First-principles data

gaseous NbH2, name: niobium dihydride
functional: ωB97X-D3(BJ)
length of the shortest bond between central Nb and ligand H: 1.786 angstrom
longest center-to-ligand Nb–H distance: 1.799 angstrom
H–Nb–H angle: 119 degrees